SnMoTi (#62) by r²SCAN → density 8.23 g/cm3, formation energy ΔEcp relative to the most competing phases 141 meV atom⁻¹, cohesive energy (E_coh) 4.61 eV per atom, Fermi-level density of states 0.80 per eV per atom
B1 RbI by r2SCAN+rVV10 → pressure dependence of the mean index of refraction d⟨n⟩/dP 35.53 10⁻³ per GPa, largest stress-optical coefficient 21.74 per TPa, maximum M2 (longitudinal acoustic mode) 28.8 10⁻¹⁵ s³/kg
ZrNiP (P63/mmc) by r²SCAN → density 6.80 g/cm3, formation energy ΔEcp relative to the most competing phases -46 meV atom⁻¹, cohesive energy (E_coh) 5.83 eV per atom, Fermi-level density of states 0.56 per eV per atom
WPO4N (#36) by PBEsol → net magnetization 0.00 μB/atom
Ag2KP (#70) by r²SCAN → clamped-ion dielectric permittivity ε(∞) 8.53
K2NiFeO4 (I-4) by r2SCAN+U → minimum zone-centre optical phonon frequency over the two magnetic orderings 81 cm^-1, spin-phonon frequency shift Δω at Γ 62 cm^-1
MgK2GeSe4 (#121) by G0W0 from r2SCAN → minimum over k of Ec(k) − Ev(k) in r2SCAN-based G0W0 3.70 eV, direct QP gap minus fundamental QP gap (G_0W_0 from r2SCAN) 0.04 eV
zircon ThGeO4 by r²SCAN → density 7.09 g/cm3, formation energy ΔEcp relative to the most competing phases -9 meV atom⁻¹, cohesive energy (E_coh) 6.55 eV per atom; vs expt.: density 7.08 g/cm³ (zircon (β), directly measured density)